According to r2SCAN+rVV10, lanthanum diselenide (space group P21/c, monoclinic) has an energy of formation of -2.04 eV/atom.
According to r2SCAN+U, chromium ferrite (space group Imma, orthorhombic) has a lead of parallel spins over the best other order of -144 meV per magnetic atom.
According to r2SCAN, Ca3NiMn6O16 (space group Cm) has a density of 4.34 g/cm³, an energy above competing phases of 34 meV/atom and a cohesive energy of 5.22 eV/atom.
According to r2SCAN+D4, AcS2SeY (space group Pnma, orthorhombic) has an energy of formation of -2.44 eV/atom.